Simulation summary

PET-MAD-S 1.6 (machine-learned potential) gives ordered Hf0.75Zr0.25O2 in P-42m, tetragonal (+0.5% axial strain in the [001] direction) a volume of 11 Å³ per atom.
PET-OMat-S (machine-learned potential) gives Nb2CrSi6 in C222, orthorhombic (remark: without LO-TO splitting) a highest zone-center phonon frequency of 434 cm⁻¹.
LDA gives Ru3Co in P-6m2, hexagonal a density of states within about 0.2 eV of the Fermi level of 0.972 states/eV per atom, a mean Fermi velocity of 4.420 10⁵ m/s, a spin polarisation near the Fermi level of -4.95 % and a largest spin moment on one atom of 0.985 μB.
GGA-PBEsol predicts that Ca3NbCAs2 in P-6m2, hexagonal has a density of states within about 0.2 eV of the Fermi level of 0.577 states/eV per atom.
GFN1-xTB (tight binding) gives PbSi5N8 in R-3m, rhombohedral (+3% (0001) biaxial strain) an energy relative to the unstrained cell of 23.78 meV/atom and a mean in-plane stress, positive in tension of 12.44 GPa.
HSE06@PBE gives Cs3BrI2 in C2/m (+3% biaxial strain in the (010) plane, other dimensions held) a calculated smallest direct gap of 4.743 eV.
PET-OMat-S+D3(BJ) (machine-learned potential) gives Y2Al3BN6 in Cm, monoclinic a volume of 12 Å³ per atom.
GGA-PBE predicts that TiVSi4 in F222, orthorhombic (fixed TiNbSi4 cell) has a density of states within about 0.2 eV of the Fermi level of 0.349 states/eV per atom.
CHGNet 0.3.0+D3(BJ) (machine-learned potential) gives Sc2AlN3 in Immm, orthorhombic (-3% (001) biaxial strain) an energy relative to the unstrained cell of 21.25 meV/atom and a mean in-plane stress, positive in tension of -12.07 GPa.
optB88-vdW gives PbSnI4 in R-3m (+1.5% biaxial strain in the (0001) plane) a hole mass (harmonic mean over directions) of 0.884 m_e, an energy relative to the unstrained cell of 1.554 meV/atom and a mean in-plane stress, positive in tension of 0.373 GPa.
rVV10+U gives Mn2OSe in P-4m2, tetragonal (+2% (001) biaxial strain, out-of-plane dimension fixed) a calculated smallest direct gap of 1.185 eV.
PW91 gives Pb2ZrNbO6 in I4mm, tetragonal (remark: doubtful: it includes the strain energy of another functional's geometry) a formation energy of -2.3 eV per atom.
Measurements on SiC (P63mc) find a density of 3.2 g/cm³ (2H wurtzite, single crystal, X-ray density, X-ray diffraction) and a = 3.081, c = 5.039 Å (α, wurtzite). r²SCAN gives 2H-SiC in P63mc, hexagonal a density of 3.223 g/cm³, a mean distance to the nearest neighbour of 1.882 Å, a lattice constant a of 3.074 Å, a lattice constant c of 5.047 Å and a mean distance from the C site to its 4 nearest neighbours of 1.886 Å.
GGA-PBEsol gives NbP in P-6m2 a volume of 16 Å³ per atom.
GGA-PBE gives TiMoCoAl in Pmmm, orthorhombic (-1.5% (010) biaxial strain) a calculated band gap of 0.0 eV.
WC predicts that ordered HgS0.75Se0.25 in R-3m, rhombohedral (at 1.5 GPa) has a volume of 20 Å³ per atom.
GGA-PBE predicts that InGaO3 in R-3, rhombohedral has a mean electron effective mass of 0.17 electron masses.
PET-MAD-S 1.6 (machine-learned potential) gives Ru4IrCu3Al6 in Amm2 (+1.5% biaxial strain in the (001) plane, other dimensions held) an energy relative to the unstrained cell of 7.702 meV/atom and a mean in-plane stress, positive in tension of 6.085 GPa.
GGA-PBEsol predicts that Zn2Al2O5 in P63/mmc, hexagonal (-3% (10-10) biaxial strain) has a volume of 10 Å³ per atom.
r²SCAN gives NaBiTi2O6 in P4mm, tetragonal (remark: doubtful: it relaxed to a cell whose proportions differ from the given one's by over 8%) a volume of 12 Å³ per atom.
LDA predicts that CeZrNi4 in F-43m, cubic (+3% axial strain along [111] at fixed cross-section) has a calculated band gap of 0.0 eV.
revPBE predicts that BaSr2TiMoO8 in R3m, rhombohedral (remark: doubtful: it includes the strain energy of another functional's geometry) has a formation energy of -2.6 eV per atom.
GGA-PBEsol gives LaAsP2 in C2/m, monoclinic (+1.5% (010) biaxial strain) a calculated band gap of 0.0 eV.
TPSS gives ordered PdSi0.25Ge0.75 in Pm, monoclinic (at 10 GPa) a density of states within about 0.2 eV of the Fermi level of 0.241 states/eV per atom.